Calculated properties

formula & space group & method & volume [Å³/atom] \\
\hline
TaRu$_{2}$ & I4$_{1}$/amd & DFT-PBEsol & 15 \\
Ni2AuSn2Sb2 & R-3m & MACE-MPA-0 (machine-learned potential) & 21 \\
Sc3MnS4 & Pm-3m & PET-OMat-S (machine-learned potential) & 18 \\
ZnVO$_{3}$ & Pnma & DFT-r2SCAN & 10 \\
trigonal Na$_{3}$InCl$_{6}$ & - & SevenNet-l3i5 (machine-learned potential) & 27 \\
HfPtAl & P$\bar{6}$2m & r2SCAN+SOC & 17 \\
ordered Hf$_{2.5}$Zr$_{0.5}$Cu$_{5}$ & I4mm & DFT-PBEsol & 15 \\
Ba3WO6 & C2/m & PET-MAD-S 1.6 (machine-learned potential) & 17 \\
Sc$_{3}$Pd$_{2}$Ga$_{4}$ & P$\bar{6}$ & DFT-r2SCAN & 17 \\
Ag$_{6}$Al & R$\bar{3}$ & EAM (force field) & 17 \\
V$_{3}$Mo & Immm & DFT-r2SCAN & 14 \\
ScZr$_{2}$Bi & Cmcm & DFT-PBEsol & 23 \\